Calculated properties

When Al2S2Se (C2/m, monoclinic) is calculated with r2SCAN+D3(BJ), the compression modulus is 36 GPa.
We ran hybrid DFT (HSE06) on Zn4SrGe3 (P4/mmm, tetragonal) and found that its compression modulus is 63 GPa.